Simulation summary

Pd$_4$B in Pm, (001) surface plane | DFT (r2SCAN) (remark: on the B side of (001), C next to Pd, O to B, at a higher saddle than the lowest, with the bond at 1.60 Å) | E$_{TS}$ for CO$_2$ dissociation in r2SCAN: 0.39 eV
LiPa$_3$O$_8$ in Pm-3m | DFT (r2SCAN) | shear modulus: 83 GPa | elastic modulus (E): 217 GPa
Er$_3$Zn$_4$Si$_4$ in P-3m1 | DFT (r2SCAN) | density ρ: 7.00 g/cc | decomposition energy ΔE$_d$ (compound minus competing phases): 42 meV atom⁻¹ | DOS at the Fermi level: 0.37 per eV per atom
Zr$_4$C$_2$PCl$_2$ in P6$_3$/mmc | DFT (PBEsol) | formation energy from the elements: -1.4 eV atom⁻¹